Formula & Symmetry & Case & Theory & Remark & Smallest-magnitude principal value of the ⁶⁹Ga hyperfine tensor [MHz] & Intermediate-magnitude principal value of the ⁶⁹Ga hyperfine tensor [MHz] & Largest-magnitude principal value of the ⁶⁹Ga hyperfine tensor [MHz] \\
\hline
wurtzite GaN & P63mc & vacancy of Ga, charge -1, spin 1, about Cs symmetry, nucleus: Ga with 4 N at 1.92 to 1.95 Å, 1.92 Å from the atom with the most spin, mean of 4 alike & hybrid DFT (HSE06) & the isotropic part lacks core polarization & -50.0 & -51.2 & -51.7 \\